DFT results

| Crystal | Symmetry | Method | Hill shear modulus [GPa] | VRH Young's modulus [GPa] | Highest Γ-point phonon frequency of the simulation cell [1/cm] | νH | vL (polycrystal) [km/s] | Polycrystalline transverse sound velocity [km/s] |
|---|---|---|---|---|---|---|---|---|
| Cs₃LiF₄ | Pm3̄m, No. 221 | DFT (PBE) | 10.67 | 27.75 | 194.2 | 0.300 | 3.094 | 1.653 |